DFT results

When Cs2Mo5O16 (C2/c) is calculated with r2SCAN, the nearest neighbours (Mo–O) is 1.70 Å and the nearest neighbours (Cs–O) is 3.03 Å.
We ran r2SCAN+rVV10 on C8H2O3Cl2 (C2/c) and found that its nearest neighbours (C–H) is 1.08 Å, its nearest neighbours (C–O) is 1.20 Å, its nearest neighbours (C–C) is 1.38 Å and its nearest neighbours (C–Cl) is 1.71 Å.
When Ca3Pt3Al8 (C2/m) is calculated with r2SCAN, the nearest neighbours (Pt–Al) is 2.53 Å and the nearest neighbours (Ca–Al) is 2.98 Å.
We ran r2SCAN+U on K2MnSi3O8 (P1) and found that its nearest neighbours (Si–O) is 1.58 Å, its nearest neighbours (Mn–O) is 2.03 Å and its nearest neighbours (K–O) is 2.63 Å.
We ran r2SCAN on Y2Sn5 (Pmmn) and found that its nearest neighbours (Sn–Sn) is 2.89 Å and its nearest neighbours (Y–Sn) is 3.16 Å.
We ran r2SCAN+U+rVV10 on C2H9N2O5PTi (P2_1/c) and found that its nearest neighbours (N–H) is 1.02 Å, its nearest neighbours (H–C) is 1.09 Å, its nearest neighbours (P–O) is 1.53 Å and its nearest neighbours (Ti–O) is 1.76 Å.
We ran r2SCAN+U on CsAg2CeBr6 (R3) and found that its nearest neighbours (Ag–Br) is 2.87 Å, its nearest neighbours (Ce–Br) is 2.92 Å and its nearest neighbours (Cs–Br) is 3.52 Å.
We ran r2SCAN on Li3Cr2ZrS6 (C2/m) and found that its nearest neighbours (Cr–S) is 2.44 Å, its nearest neighbours (Zr–S) is 2.54 Å and its nearest neighbours (Li–S) is 2.57 Å.
When Li3Pu2Cl8 (P-1) is calculated with r2SCAN, the nearest neighbours (Li–Cl) is 2.49 Å and the nearest neighbours (Pu–Cl) is 2.74 Å.
We ran r2SCAN on YRh6Ga5 (Cmmm) and found that its nearest neighbours (Rh–Ga) is 2.56 Å and its nearest neighbours (Y–Rh) is 2.75 Å.
We ran r2SCAN on MnPd6Zn3 (P2_1/m) and found that its nearest neighbours (Pd–Zn) is 2.56 Å, its nearest neighbours (Mn–Pd) is 2.70 Å and its nearest neighbours (Pd–Pd) is 2.71 Å.
When Ca2Pt4Ga3Ge (P-4m2) is calculated with r2SCAN, the nearest neighbours (Pt–Ga) is 2.48 Å, the nearest neighbours (Pt–Ge) is 2.52 Å and the nearest neighbours (Ca–Pt) is 3.20 Å.